PdZnP4 (Pc, #7)
functional: GGA-PBE
theoretical smallest valence-to-conduction band gap at the same k-point: 0.834 eV

In2AlPAs2 (Cm), at 4 GPa
functional: GW (G0W0 from PBEsol)
theoretical smallest valence-to-conduction band gap at the same k-point: 1.416 eV

BiSbS3 (C2/m, #12)
functional: HSE
theoretical smallest valence-to-conduction band gap at the same k-point: 1.099 eV

BeCdNCl (P3m1, #156), pressurized to 5 GPa
functional: HSE06@PBE
theoretical smallest valence-to-conduction band gap at the same k-point: 1.571 eV